DFT results

We ran DFT-PBEsol on a neutral vanadium monovacancy in CV2 (space group P-3m1, no. 164) (V-rich case, periodic cell with 27 atoms) and found that its ΔE_f is 4.8 eV. When Bi incorporated on the Ge sublattice in alpha-quartz germanium oxide (space group P3_221, no. 154) (with 11.1% bismuth) is calculated with DFT-PBEsol, the lattice parameter a is 5.189 Å, the lattice parameter c is 5.734 Å, the ⟨d_NN⟩ (dopant site, 4-fold coordination) is 2.108 Å and the relative variation of the volume per atom is 5.138 %. We ran HSE06@PBE on the (11-20) face of ordered Ga0.5Al0.5N (space group P3m1, no. 156) (thickness t = 9.5 Å) and found that its calculated lowest direct bandgap is 3.470 eV. When CuPt (space group P4/mmm, no. 123) is calculated with DFT-r2SCAN (remark: doubtful), the average DOS within approximately ±0.4 eV of the Fermi level is 0.762 states/eV per atom. We ran DFT-PBE on the (110) face of gadolinium orthovanadate (space group I4_1/amd, no. 141) (thickness t = 7.7 Å) and found that its E_vac − E_VBM is 7.3 eV. We ran PBE+D3(BJ) on a sheet of 3R-MoS2 (space group R3m) (3 layers) and found that its energy of cleavage is 0.6 J/m2. We ran DFT-PBEsol on the (010) face of AgAu2Sn (space group Cmcm, no. 63) (thickness t = 10.2 Å) and found that its WF is 4.6 eV. When the (010) face of CoScSi (space group Pnma, no. 62) (thickness t = 7.9 Å) is calculated with DFT (LDA), the average nearest-neighbour interatomic distance is 2.348 Å, the extent of the slab's atomic coordinates along the surface normal is 6.092 Å and the shortest interatomic distance d_min is 2.216 Å. We ran PBE+D3(BJ) on a sheet of STaTe (space group R3m, no. 160) (3-layer stack) (remark: doubtful) and found that its WF is 4.8 eV. When Sr incorporated on the Y sublattice in CaCu5-type Ni5Y (site fraction 1/6) is calculated with DFT-PBEsol, the average DOS within approximately ±0.4 eV of the Fermi level is 1.248 states/eV per atom, the electron spin polarization in an energy window around E_F is -24.94 % and the largest atomic spin magnetic moment is 0.333 μB. When the (100) face of CdS2SeZn2 (space group I-4m2, no. 119) (thickness t = 9.9 Å) is calculated with MS2 (remark: doubtful: it includes the strain energy of another functional's geometry), the specific surface energy is 0.4 J/m2. We ran AM05 on selenium monosulfide (space group P4/mmm, no. 123) (remark: doubtful: the cell and its end members may not have kept one structure) and found that its enthalpy of mixing ΔH_mix with respect to pure Pm-3m sulfur and Pm-3m selenium is 15.79 meV/atom. We ran SevenNet-l3i5 (machine-learned potential) on B2 AuMg and found that its Hill-averaged shear modulus G_H is 9.03 GPa, its E_VRH is 26.18 GPa, its elastic stiffness c11 is 87.26 GPa, its elastic stiffness c12 is 83.54 GPa and its elastic stiffness c44 is 21.99 GPa. When Co5Fe4NiRu2 (space group I4/mmm, no. 139) is calculated with DFT-PBEsol (remark: doubtful: the cell and its end members may not have kept one structure), the formation energy referenced to the P4/mmm phases of RuFe2Ni3 and RuFe2Co3 is -14.45 meV/atom. When B3Hf8NO4 (space group R-3m, no. 166) is calculated with MACE-MPA-0 (machine-learned potential), the bulk modulus B_0 is 162 GPa. When a neutral As-on-Ga antisite (site 2 of 2) in As3Ga2In (space group P3m1, no. 156) (24-atom host supercell, chemical potentials taken from the elemental phases) is calculated with DFT-PBE (remark: doubtful), the ΔE_f is 1.7 eV.